melt-quenched amorphous InGaZnO₄ (quench rate 3 K/ps), O atom (bonded to 1 Ga and 2 Zn; 2.85 Å from the defect) at an O vacancy (charge +2; the missing O was bonded to 3 In; nearest metals In at 2.2 Å, In at 2.3 Å, In at 2.4 Å, Zn at 2.8 Å and Ga at 3.4 Å) by r²SCAN (remark: not checked against measurements; a learned potential made the glass; includes a lasting rearrangement of the glass; without the cell's charged background, about 0.2 eV higher per unit of positive charge; with the core hole its sign may differ) => O 1s binding energy shift in the initial-state approximation, relative to the O mean in the pristine film 0.06 eV, ΔEB(O 1s, initial state) with respect to the same site in the defect-free cell 0.35 eV